Task: estimate the r2SCAN ΔSCF on r2SCAN+rVV10 geometries result for a surface Ir atom (bonded to 9 Ir, and to Cl of the adsorbate; level with the adsorbate-free surface's top heavy atom; one of 3 alike) beside the adsorbed product of the step MoO2Cl2 → MoO2Cl* + Cl* on uncovered (111) face of iridium (adsorbed at an areal density of 0.98/nm²) (remark: its lab check passed, but had no case like this; the product may have lower forms).
Answer: binding energy Eb of the iridium 4f7/2 level with respect to the Fermi energy after calibration to one experimental line 60.45 eV, Ir 4f7/2 chemical shift referenced to the substrate's own Ir 4f7/2 line -0.36 eV, Ir 4f7/2 BE shift from the substrate line (initial-state part only) -0.36 eV and screening component of the substrate-referenced iridium 4f7/2 binding-energy shift 0.00 eV